Task: estimate the r²SCAN+DMFT at 600 K, paramagnetic result for Ba3Ir2O7 in I4/mmm.
Answer: correlation-induced mass enhancement calculated with DMFT 1.38, γ_DMFT per f.u. 22.9 mJ/(mol K²), DMFT instantaneous local magnetic moment 1.304 μB, local magnetic moment at long times in dynamical mean-field theory 0.30 μB and DMFT-calculated electronic gap of the paramagnet 0.0 eV

Q: What does PBEsol+DMFT at 600 K, paramagnetic give for Ba3Ru2O7 in I4/mmm, #139?
A: The correlation-induced mass enhancement calculated with DMFT is 2.79, the γ_DMFT per f.u. is 72.0 mJ/(mol K²), the DMFT instantaneous local magnetic moment is 1.863 μB, the local magnetic moment at long times in dynamical mean-field theory is 1.26 μB and the DMFT-calculated electronic gap of the paramagnet is 0.0 eV.

Q: What does PBEsol+DMFT at 600 K, paramagnetic give for Sc2TiN3 in C2/m, #12?
A: The correlation-induced mass enhancement calculated with DMFT is 1.10, the γ_DMFT per f.u. is 3.5 mJ/(mol K²), the DMFT instantaneous local magnetic moment is 1.358 μB, the local magnetic moment at long times in dynamical mean-field theory is 0.08 μB and the DMFT-calculated electronic gap of the paramagnet is 0.0 eV.

Q: What does PBEsol+DMFT at 600 K, paramagnetic give for Ti4GeN3 in P6_3/mmc, #194?
A: The correlation-induced mass enhancement calculated with DMFT is 1.18, the γ_DMFT per f.u. is 11.2 mJ/(mol K²), the DMFT instantaneous local magnetic moment is 1.546 μB, the local magnetic moment at long times in dynamical mean-field theory is 0.10 μB and the DMFT-calculated electronic gap of the paramagnet is 0.0 eV.

Task: estimate the r²SCAN+DMFT at 600 K, paramagnetic result for NaCu3Ni4O12 in Im-3, #204.
Answer: correlation-induced mass enhancement calculated with DMFT 1.45, γ_DMFT per f.u. 30.8 mJ/(mol K²), maximum instantaneous local moment along a single axis (DMFT) 1.23 μB, maximum persistent local moment μ_loc (one Cartesian component, paramagnetic DMFT) 0.26 μB and DMFT-calculated electronic gap of the paramagnet 0.0 eV

Q: What does PBEsol+DMFT at 600 K, paramagnetic give for AcNb4O6 in P4/mmm, #123?
A: The correlation-induced mass enhancement calculated with DMFT is 1.17, the γ_DMFT per f.u. is 18.7 mJ/(mol K²), the DMFT instantaneous local magnetic moment is 1.569 μB, the local magnetic moment at long times in dynamical mean-field theory is 0.20 μB and the DMFT-calculated electronic gap of the paramagnet is 0.0 eV.

Q: What does r²SCAN+DMFT at 600 K, paramagnetic give for Sr2NbO4 in I4/mmm, #139?
A: The correlation-induced mass enhancement calculated with DMFT is 1.43, the DMFT instantaneous local magnetic moment is 1.479 μB, the local magnetic moment at long times in dynamical mean-field theory is 0.36 μB and the DMFT-calculated electronic gap of the paramagnet is 0.0 eV.

Q: What does PBEsol+DMFT at 600 K, paramagnetic give for K4BaNb5O15 in C2/m, #12?
A: The correlation-induced mass enhancement calculated with DMFT is 1.09, the γ_DMFT per f.u. is 13.3 mJ/(mol K²), the DMFT instantaneous local magnetic moment is 1.386 μB, the local magnetic moment at long times in dynamical mean-field theory is 0.08 μB and the DMFT-calculated electronic gap of the paramagnet is 0.0 eV.

Task: estimate the PBEsol+DMFT at 600 K, paramagnetic result for HfWN2 in Pnma, #62.
Answer: correlation-induced mass enhancement calculated with DMFT 1.05, γ_DMFT per f.u. 2.6 mJ/(mol K²), DMFT instantaneous local magnetic moment 1.649 μB, local magnetic moment at long times in dynamical mean-field theory 0.07 μB and DMFT-calculated electronic gap of the paramagnet 0.0 eV

Q: What does r²SCAN+DMFT at 600 K, paramagnetic give for HoTa2N4 in Cmcm (remark: 4f moments left out; 4f levels left out)?
A: The correlation-induced mass enhancement calculated with DMFT is 1.04, the γ_DMFT per f.u. is 2.2 mJ/(mol K²), the DMFT instantaneous local magnetic moment is 1.453 μB, the local magnetic moment at long times in dynamical mean-field theory is 0.08 μB and the DMFT-calculated electronic gap of the paramagnet is 0.0 eV.

Q: What does r²SCAN+DMFT at 600 K, paramagnetic give for Ru3IrO8 in Immm, #71?
A: The correlation-induced mass enhancement calculated with DMFT is 1.31, the γ_DMFT per f.u. is 15.9 mJ/(mol K²), the DMFT instantaneous local magnetic moment is 1.506 μB, the local magnetic moment at long times in dynamical mean-field theory is 0.27 μB and the DMFT-calculated electronic gap of the paramagnet is 0.0 eV.

Q: What does r²SCAN+DMFT at 600 K, paramagnetic give for Ti6CN3 in P2_1/m, #11?
A: The correlation-induced mass enhancement calculated with DMFT is 1.15, the DMFT instantaneous local magnetic moment is 1.535 μB, the local magnetic moment at long times in dynamical mean-field theory is 0.08 μB and the DMFT-calculated electronic gap of the paramagnet is 0.0 eV.